Fe$_2$Mn$_3$Si$_3$ in P6$_3$/mcm by r2SCAN (remark: metallic, and in good metals electrons carry most of the heat) => bulk over shear modulus 1.78, longitudinal sound speed 6.77 km/s, transverse sound speed 3.83 km/s, mean sound speed 4.26 km/s, Debye temperature 551 K, minimum lattice thermal conductivity 1.5 W/(m K)
Ag$_4$ScY$_5$ in P4/mmm by r2SCAN (remark: metallic, and in good metals electrons carry most of the heat) => bulk over shear modulus 2.10, longitudinal sound speed 4.16 km/s, transverse sound speed 2.25 km/s, mean sound speed 2.51 km/s, Debye temperature 255 K, minimum lattice thermal conductivity 0.56 W/(m K)
LaMgAuTe3 in P21/m by r²SCAN+rVV10 => bulk over shear modulus 2.51, longitudinal sound speed 3.04 km/s, transverse sound speed 1.55 km/s, mean sound speed 1.74 km/s, Debye temperature 169 K, minimum lattice thermal conductivity 0.37 W/(m K)
ZrLi$_2$F$_6$ in P2$_1$/c by r2SCAN => bulk over shear modulus 2.20, longitudinal sound speed 5.28 km/s, transverse sound speed 2.81 km/s, mean sound speed 3.14 km/s, Debye temperature 426 K, minimum lattice thermal conductivity 1.3 W/(m K)
Ir$_2$ZnSe$_4$ in Fd$\bar{3}$m by r2SCAN => bulk over shear modulus 2.26, longitudinal sound speed 4.27 km/s, transverse sound speed 2.25 km/s, mean sound speed 2.52 km/s, Debye temperature 273 K, minimum lattice thermal conductivity 0.65 W/(m K)
SnZn$_3$Sc$_4$ in R$\bar{3}$m by r2SCAN (remark: metallic, and in good metals electrons carry most of the heat) => bulk over shear modulus 1.88, longitudinal sound speed 5.08 km/s, transverse sound speed 2.83 km/s, mean sound speed 3.16 km/s, Debye temperature 349 K, minimum lattice thermal conductivity 0.83 W/(m K)
Pt$_6$HfY in P4/mmm by r2SCAN (remark: metallic, and in good metals electrons carry most of the heat) => bulk over shear modulus 2.32, longitudinal sound speed 4.32 km/s, transverse sound speed 2.26 km/s, mean sound speed 2.53 km/s, Debye temperature 295 K, minimum lattice thermal conductivity 0.76 W/(m K)
AuCu$_6$Si$_2$ in C2/m by r2SCAN (remark: metallic, and in good metals electrons carry most of the heat) => bulk over shear modulus 3.24, longitudinal sound speed 4.70 km/s, transverse sound speed 2.20 km/s, mean sound speed 2.47 km/s, Debye temperature 313 K, minimum lattice thermal conductivity 0.91 W/(m K)